[r²SCAN] CaTa2O6 [R3]: density = 7.00 g/cm³, cohesive energy = 7.11 eV/atom
[r2SCAN+rVV10] triclinic HgOS [#1]: density = 7.18 g/cm³, energy above competing phases = 32 meV/atom, cohesive energy = 2.96 eV/atom
[r²SCAN] hexagonal NiS: density = 5.35 g/cm³, energy above competing phases = -28 meV/atom, cohesive energy = 4.27 eV/atom [expt.: density = 5.5 g/cm³ (NiAs type); NiS (phase not stated): cohesive energy = 797 kJ/mol, or 4.13 eV per atom (heats of formation)]
[r2SCAN+rVV10] triclinic RbH₂S₃ [#1]: density = 2.16 g/cm³, cohesive energy = 2.92 eV/atom
[GGA-PBEsol] monoclinic SrGeO₂ [#11]: density = 4.43 g/cm³, energy above competing phases = 104 meV/atom
[r²SCAN] CsTa3W6Si18N36 [P-6m2]: density = 5.37 g/cm³, energy above competing phases = 12 meV/atom, cohesive energy = 6.29 eV/atom, states at Fermi level = 0.10 per eV per atom
[r2SCAN+rVV10] tetragonal AgCuCdGeSe₄ [#82]: density = 5.75 g/cm³, energy above competing phases = 13 meV/atom, cohesive energy = 3.31 eV/atom
[r2SCAN+rVV10] tetragonal KLi₂Ba₂F₇ [#139]: density = 4.44 g/cm³, energy above competing phases = 55 meV/atom, cohesive energy = 4.89 eV/atom
[r²SCAN] trigonal Hf₅Hg₃N₃ [#156]: density = 14.43 g/cm³, energy above competing phases = 36 meV/atom, cohesive energy = 5.42 eV/atom, states at Fermi level = 0.43 per eV per atom
[r²SCAN] monoclinic Zr₄GaSi₃ [#8]: density = 5.98 g/cm³, energy above competing phases = -4 meV/atom, cohesive energy = 5.89 eV/atom, states at Fermi level = 0.38 per eV per atom
[r2SCAN+rVV10] monoclinic KAlHfSiN₄ [#11]: density = 5.62 g/cm³, energy above competing phases = 123 meV/atom, cohesive energy = 5.79 eV/atom
[r2SCAN+rVV10] orthorhombic LaScSe₃ [#62]: density = 5.45 g/cm³, energy above competing phases = -9 meV/atom, cohesive energy = 5.49 eV/atom